Computed values

| formula | space group | system | theory | remark | result |
|---|---|---|---|---|---|
| trigonal Al3Ir2 | P-3m1 | neutral aluminum antisite on the iridium site (Al_Ir), 45-atom supercell | PBEsol | - | DOS near EF (about ±0.4 eV) 0.459 states/eV per atom |
| rhombohedral Pb3SSn2Te4 | R3m | (11-20) surface plane, slab thickness = 8.9 Å | HSE06 | - | ionization energy 4.9 eV |
| tetragonal MnPt2Sc | I4/mmm | (1 0 0) surface plane, slab thickness = 4.1 Å | SevenNet-l3i5 (machine-learned potential) | - | γ_surf 1.5 J/m^2 |
| monoclinic GeSe2Sn | P2_1/c | 2D sheet, 2-layer slab | rVV10 | doubtful | me* 0.22 mₑ |
| trigonal GaInSTe | P-3m1 | 2D sheet, 1 layer thick | HSE06+D3 | - | mean nearest-neighbor separation 2.572 angstrom; distance between the outermost atomic planes 5.098 angstrom; a-axis lattice constant 3.943 angstrom |
| tetragonal Au4Mg3Zn | P4/mmm | (1 1 0) surface plane, slab thickness = 9.2 Å | r²SCAN | - | γ_surf 0.9 J/m^2 |
| tetragonal GeNb2Ni2Si | P4mm | - | optB88-vdW | - | DOS near EF (about ±0.4 eV) 0.721 states/eV per atom |
| SrCaNiZn | R3m | (11-20) surface, 8.3 Å film | r²SCAN | doubtful | DOS near EF (about ±0.2 eV) 0.535 states/eV per atom |
| rhombohedral Nb6Ru7 | R-3m | - | HSE06 | - | DOS near EF (about ±0.4 eV) 0.926 states/eV per atom |
| Zr4Sn4Fe2CoNi | P4 | - | PBEsol | - | cell volume per atom 17 Å³ per atom |
| monoclinic HIOPb | C2/m | 2D sheet, 1 layer thick | r²SCAN+rVV10 | - | distance between the outermost atomic planes 4.313 angstrom; a-axis lattice constant 4.247 angstrom; unit-cell edge length b 11.74 angstrom |
| rhombohedral Cl6LiMn2Na | R3 | - | PBEsol | - | total magnetic moment per atom 1.0 μB per atom |
| hexagonal C8La | P6/mmm | (10-11) surface plane, slab thickness = 12.7 Å | PBEsol | - | γ_surf 1.6 J/m^2 |
| Te5S | P1 | - | HSE06+D3(BJ) | - | cell volume per atom 30 Å³ per atom |
| orthorhombic Cu3Sr5 | Fmmm | manganese atom occupying a copper lattice site (Mn_Cu) (8-fold site), 1/12 substitution | PBEsol | - | substitutional energy 1.4 eV |
| L12 AuCu3 | Pm-3m | In substituting for Au, 1 in 8 | r²SCAN+SOC | - | DOS near EF (about ±0.4 eV) 0.299 states/eV per atom |